amorphous indium gallium zinc oxide with an atomic ratio of In:Ga:Zn = 2:2:1, Zn atom (bonded to 4 O at 1.93 to 2.06 Å), pristine, quenched model 2 by LAK on r²SCAN geometries (remark: such values missed their lab check; a learned potential made the glass) -> ⁶⁷Zn quadrupolar coupling constant C_Q -12.3 MHz
amorphous indium gallium zinc oxide with an atomic ratio of In:Ga:Zn = 1:1:2, Zn atom (bonded to 4 O at 1.91 to 2.02 Å), pristine, quenched model 1 by LAK on r²SCAN geometries (remark: such values missed their lab check; a learned potential made the glass; the sign means little, as η is near 1) -> ⁶⁷Zn quadrupolar coupling constant C_Q -22.9 MHz
amorphous Ga-Zn oxide (Ga:Zn = 1:5), Zn atom (bonded to 3 O and 1 H; to 4 O without the defect; 1.74 Å from the defect) at an O vacancy holding one H (charge +1; as H on metal; the missing O was bonded to 2 Ga and 1 Zn; nearest metals Ga at 1.7 Å, Zn at 1.8 Å, Ga at 3.0 Å, Zn at 3.5 Å and Zn at 3.5 Å) by LAK on r²SCAN geometries (remark: such values missed their lab check; a learned potential made the glass; includes a lasting rearrangement of the glass) -> ⁶⁷Zn quadrupolar coupling constant C_Q 22.9 MHz
amorphous indium gallium zinc oxide with an atomic ratio of In:Ga:Zn = 2:1:1, Zn atom (bonded to 4 O at 1.88 to 2.02 Å), pristine, quenched model 5 by r²SCAN with semicore states (remark: such values missed their lab check; a learned potential made the glass) -> ⁶⁷Zn quadrupolar coupling constant C_Q 16.8 MHz
low-density amorphous structure of InGaZnO$_{4}$ at 5.24 grams per cubic centimetre, Zn atom (neighbours O at 1.90, 1.98 and 2.06 Å; H at 1.62 Å; nearest metal Zn at 2.77 Å; 1.62 Å from the defect) at an O vacancy holding two H (charge 0; as two H on metals; the missing O was bonded to 2 In and 2 Zn; nearest metals In at 1.9 Å, In at 2.2 Å, Zn at 2.3 Å, Zn at 2.3 Å and Ga at 3.4 Å) by LAK on r²SCAN geometries (remark: such values missed their lab check; a learned potential made the glass; the sign means little, as η is near 1) -> ⁶⁷Zn quadrupolar coupling constant C_Q 25.0 MHz, asymmetry η$_{Q}$ of the quadrupole coupling tensor 0.91
amorphous In-Zn mixed oxide with a molar In-to-Zn ratio of 1:3, Zn atom (bonded to 4 O; 3.19 Å from the defect) at interstitial H (charge +1; as a hydroxyl; nearest metals Zn at 2.3 Å, In at 2.7 Å, Zn at 2.7 Å, Zn at 2.8 Å and In at 2.8 Å) by HSE06 on r²SCAN geometries (remark: such values missed their lab check; a learned potential made the glass) -> ⁶⁷Zn quadrupolar coupling constant C_Q 35.6 MHz
amorphous indium gallium zinc oxide with an atomic ratio of In:Ga:Zn = 1:3:6, Zn atom (bonded to 5 O; 3.79 Å from the defect) at an O vacancy (charge 0; the missing O was bonded to 1 Ga and 2 Zn; nearest metals Zn at 1.6 Å, Ga at 1.6 Å, Zn at 2.2 Å, Zn at 2.6 Å and Ga at 3.3 Å) by DFT (r2SCAN) (remark: such values missed their lab check; a learned potential made the glass) -> ⁶⁷Zn quadrupolar coupling constant C_Q -5.4 MHz, asymmetry η$_{Q}$ of the quadrupole coupling tensor 0.51
amorphous In-Zn oxide (In:Zn = 1:5), Zn atom (bonded to 3 O and 1 H; to 4 O without the defect; 1.67 Å from the defect) at interstitial H (charge -1; as H on metal; nearest metals Zn at 1.7 Å, Zn at 1.7 Å, In at 2.7 Å, In at 3.0 Å and Zn at 3.0 Å) by LAK on r²SCAN geometries (remark: such values missed their lab check; a learned potential made the glass; usually not the lowest form at this charge) -> ⁶⁷Zn quadrupolar coupling constant C_Q 14.0 MHz